Compound; System; Method; Remark; E_B(O 1s) (adsorbate-free surface E_vac = 0, calibrated to one experimental line) [eV]; ΔE_B(O 1s) relative to the substrate line [eV]; Initial-state component of the O 1s binding energy shift with respect to the substrate line [eV]; Final-state (screening) contribution to the O 1s binding energy shift from the substrate line [eV]
SiO2 (amorphous, 4.1 surface OH per nm²); "surface O atom (bonded to Si, and to Zn of the adsorbate; 0.5 Å below the adsorbate-free surface's top heavy atom; one of 2 alike) beside the adsorbed product of the step O-H* + O-ZnMe* → (O)2Zn* + CH4 (earlier: ZnMe2 binds at O-H and loses Me as CH4), at a coverage of 0.69/nm²"; r2SCAN ΔSCF on r2SCAN+rVV10 geometries; "its lab check passed, but had no case like this; one small patch, and a learned potential made the glass; the surface is metastable, as it has a lower form; the product may have lower forms"; 536.86; -1.34; -1.09; -0.25